| crystal | space group | case | method | remark | substitution energy [eV] |
|---|---|---|---|---|---|
| orthorhombic W2Si | No. 70 | gallium substitutional on silicon, 1 out of 12 | r2SCAN meta-GGA | - | 1.25 |
| Zn2BiSbO6 | R-3 | F substituting for O, 1 in 18 | SevenNet-0 (machine-learned potential) | - | -0.51 |
| stannite copper cadmium tin sulfide | - | tellurium substitutional on copper, 1 out of 8 | r2SCAN+rVV10 | doubtful | 2.60 |
| Cd5Se2Te3 | Cm | I substituting for Se, 1 in 6 | SevenNet-l3i5 (machine-learned potential) | - | 0.07 |
| orthorhombic BaCd2 | No. 74 | lanthanum substitutional on barium, 1 out of 8 | r2SCAN+SOC | doubtful: it includes the strain energy of another functional's geometry | 0.09 |
| tetragonal Ag5PO4Te | No. 129 | antimony substitutional on tellurium, 1 out of 4 | GGA-PBEsol | - | 0.39 |
| trigonal YPt2Al3 | No. 164 | tin substitutional on aluminum, 1 out of 27 | TM | doubtful: it includes the strain energy of another functional's geometry | 0.70 |
| TiTa6Nb2 | P-3m1 | Mn substituting for Nb, 1 in 8 | GGA-PBEsol | doubtful | 0.12 |
| delafossite cuprous aluminate | No. 166 | arsenic substitutional on aluminum, 1 out of 7 | HSE06 hybrid DFT | doubtful: it includes the strain energy of another functional's geometry | 7.34 |
| tetragonal ScGe2TaO8 | No. 119 | sulfur substitutional on oxygen (site 1 of 2), 1 out of 32 | GGA-PBEsol | - | 4.17 |
| ScPt6Zn | P4/mmm | Ag substituting for Zn, 1 in 4 | r2SCAN+SOC | doubtful: it includes the strain energy of another functional's geometry | 1.70 |
| RuN2 | Pnnm | Mo substituting for Ru, 1 in 8 | r2SCAN meta-GGA | - | -0.59 |